{"formula": "ZrTi2Rh", "sg": "P4/mmm", "xc": "r²SCAN", "elastic constant (C11) [GPa]": 175, "elastic constant (C12) [GPa]": 142, "elastic constant (C13) [GPa]": 101, "elastic constant (C33) [GPa]": 177, "elastic constant (C44) [GPa]": 75.3, "elastic constant (C66) [GPa]": 45.0}
{"formula": "La2Ir3CuSi4", "sg": "P-4m2", "xc": "r²SCAN", "elastic constant (C11) [GPa]": 222, "elastic constant (C12) [GPa]": 116, "elastic constant (C13) [GPa]": 127, "elastic constant (C33) [GPa]": 232, "elastic constant (C44) [GPa]": 74.3, "elastic constant (C66) [GPa]": 16.7}
{"formula": "Zr2V4Zn3N3", "sg": "C2/c", "xc": "r²SCAN", "elastic constant (C11) [GPa]": 355, "elastic constant (C12) [GPa]": 91.5, "elastic constant (C13) [GPa]": 103, "elastic constant (C22) [GPa]": 341, "elastic constant (C23) [GPa]": 110, "elastic constant (C33) [GPa]": 309}
{"formula": "TaNb14Ir", "sg": "Cmmm", "xc": "r²SCAN", "elastic constant (C11) [GPa]": 272, "elastic constant (C12) [GPa]": 145, "elastic constant (C13) [GPa]": 144, "elastic constant (C22) [GPa]": 228, "elastic constant (C23) [GPa]": 190, "elastic constant (C33) [GPa]": 229}
{"formula": "HfVI6", "sg": "P-31m", "xc": "r2SCAN+U+rVV10", "elastic constant (C11) [GPa]": 22.8, "elastic constant (C12) [GPa]": 5.3, "elastic constant (C13) [GPa]": 3.7, "elastic constant (C33) [GPa]": 50.0, "elastic constant (C44) [GPa]": 4.6, "elastic constant (C15) [GPa]": -0.1}
{"formula": "La6AsP2S3", "sg": "C2/m", "xc": "r2SCAN+rVV10", "elastic constant (C46) [GPa]": -11.0}
{"formula": "YScGa3", "sg": "Cmcm", "xc": "r²SCAN", "elastic constant (C11) [GPa]": 121, "elastic constant (C12) [GPa]": 38.4, "elastic constant (C13) [GPa]": 43.3, "elastic constant (C22) [GPa]": 193, "elastic constant (C23) [GPa]": 46.3, "elastic constant (C33) [GPa]": 182}
{"formula": "Pt2NiGa", "sg": "I4/mmm", "xc": "r²SCAN", "elastic constant (C11) [GPa]": 295, "elastic constant (C12) [GPa]": 185, "elastic constant (C13) [GPa]": 181, "elastic constant (C33) [GPa]": 273, "elastic constant (C44) [GPa]": 91.7, "elastic constant (C66) [GPa]": 112}
{"formula": "Na2Cu(C5O5)2·6H2O", "sg": "P-1", "xc": "r2SCAN+rVV10", "elastic constant (C24) [GPa]": -0.6, "elastic constant (C25) [GPa]": -2.9, "elastic constant (C26) [GPa]": 8.0, "elastic constant (C34) [GPa]": -2.3, "elastic constant (C35) [GPa]": 0.7, "elastic constant (C36) [GPa]": 1.4}
{"formula": "SrMgCu2", "sg": "R-3m", "xc": "r²SCAN", "elastic constant (C11) [GPa]": 83.5, "elastic constant (C12) [GPa]": 49.0, "elastic constant (C13) [GPa]": 18.7, "elastic constant (C33) [GPa]": 61.2, "elastic constant (C44) [GPa]": 14.1, "elastic constant (C14) [GPa]": -1.0}
{"formula": "Sm2Mn3Sb4S12", "sg": "P-1", "xc": "r²SCAN", "elastic constant (C11) [GPa]": 93.7, "elastic constant (C12) [GPa]": 26.5, "elastic constant (C13) [GPa]": 24.6, "elastic constant (C22) [GPa]": 73.1, "elastic constant (C23) [GPa]": 29.3, "elastic constant (C33) [GPa]": 83.8}
{"formula": "Y3Pt2Si4", "sg": "C2/m", "xc": "r²SCAN", "elastic constant (C46) [GPa]": -5.1}
{"formula": "C12H8MnN6O5", "sg": "P-1", "xc": "r2SCAN+rVV10", "elastic constant (C44) [GPa]": 17.2, "elastic constant (C55) [GPa]": 29.1, "elastic constant (C66) [GPa]": 11.6, "elastic constant (C14) [GPa]": 3.4, "elastic constant (C15) [GPa]": 9.0, "elastic constant (C16) [GPa]": -8.1}
{"formula": "Mg2ZrPd3", "sg": "P-3m1", "xc": "r²SCAN", "elastic constant (C11) [GPa]": 173, "elastic constant (C12) [GPa]": 96.4, "elastic constant (C13) [GPa]": 80.0, "elastic constant (C33) [GPa]": 196, "elastic constant (C44) [GPa]": 23.9, "elastic constant (C14) [GPa]": 13.3}
{"formula": "C14H10Br2Cu2N4", "sg": "C2/c", "xc": "r2SCAN+rVV10", "elastic constant (C46) [GPa]": 1.5}
{"formula": "Li2PdO2", "sg": "Immm", "xc": "r²SCAN", "elastic constant (C11) [GPa]": 264, "elastic constant (C12) [GPa]": 43.8, "elastic constant (C13) [GPa]": 88.5, "elastic constant (C22) [GPa]": 146, "elastic constant (C23) [GPa]": 56.9, "elastic constant (C33) [GPa]": 164}